According to optB86b-vdW, a neutral B interstitial in NiAs-type NiTe (P63/mmc) (under +0.5% of biaxial strain in the (0001) plane, 32-atom cell) has a density of states within about 0.4 eV of the Fermi level of 0.596 states/eV per atom.

According to GGA-PBE, Al4Zr3C6 (R-3m, No. 166) has a density of states within about 0.4 eV of the Fermi level of 0.155 states/eV per atom.